Task: estimate the SCAN+rVV10 result for a neutral Mg interstitial in Mg3Si2 (P4/mbm) (40-atom cell, Si-rich) (remark: doubtful: it includes the strain energy of another functional's geometry).
Answer: ΔE$_{f}$ 1.7 eV

Task: estimate the LDA result for a V$_{\mathrm{O}}^{0}$ center (site 4 of 4) in monoclinic BaGa$_{4}$O$_{7}$ (C2/c) (24-atom supercell, referenced to the pure elements) (remark: doubtful: it includes the strain energy of another functional's geometry).
Answer: ΔE$_{f}$ 5.0 eV

Task: estimate the LDA result for a V$_{\mathrm{S}}^{0}$ center (site 1 of 3) in orthorhombic Pb$_{3}$S$_{4}$Sn (Pmn2$_{1}$) (32-atom supercell, referenced to the pure elements) (remark: doubtful: it includes the strain energy of another functional's geometry).
Answer: ΔE$_{f}$ 2.8 eV

Q: What does PET-MAD-S 1.6 (machine-learned potential) give for a neutral Al-on-Zn antisite (site 1 of 2) in BaZn2Al (R3m) (32-atom cell, from the pure elements)?
A: The ΔE$_{f}$ is 0.0 eV.

Q: What does MACE-MPA-0 (machine-learned potential) give for a neutral Pd vacancy (site 2 of 3) in Sr2Pd4GeBi3 (P-4m2) (30-atom cell, from the pure elements)?
A: The ΔE$_{f}$ is 0.7 eV.

Q: What does N12 give for a neutral Rh-on-Y antisite (next to 3 Mg, 12 Rh and 1 Y) in MgY3Rh8 (Cm) (36-atom cell, from the pure elements) (remark: doubtful: it includes the strain energy of another functional's geometry)?
A: The ΔE$_{f}$ is 3.2 eV.

Task: estimate the r2SCAN result for a V$_{\mathrm{Sn}}^{0}$ center (next to 3 Si and 1 Sn) in monoclinic GeSi$_{12}$Sn$_{3}$ (Cm) (32-atom supercell, referenced to the pure elements).
Answer: ΔE$_{f}$ 0.6 eV

Q: What does PBEsol give for a neutral Rh vacancy in MgTaRh2 (I4/mmm) (32-atom cell, from the pure elements)?
A: The ΔE$_{f}$ is 2.7 eV.

Q: What does PET-OMat-S (machine-learned potential) give for a V$_{\mathrm{Ge}}^{0}$ center (site 1 of 14) in monoclinic Ge$_{7}$Si (Pm) (32-atom supercell, Si-rich conditions)?
A: The ΔE$_{f}$ is 2.9 eV.

Task: estimate the LDA result for a Ti$_{\mathrm{Ta}}^{0}$ center in cubic O$_{6}$Sr$_{2}$TaTi (Fm$\bar{3}$m) (40-atom supercell, referenced to the pure elements) (remark: doubtful: it includes the strain energy of another functional's geometry).
Answer: ΔE$_{f}$ -1.0 eV

Task: estimate the r2SCAN result for a V$_{\mathrm{Y}}^{0}$ center (next to 1 Ag, 12 Ni and 3 Y) in monoclinic AgNi$_{8}$Y$_{3}$ (Cm) (36-atom supercell, referenced to the pure elements).
Answer: ΔE$_{f}$ 2.2 eV

Task: estimate the r2SCAN result for a neutral Ar interstitial in AuSb (Fm-3m) (32-atom cell, Sb-rich) (remark: doubtful).
Answer: ΔE$_{f}$ 2.7 eV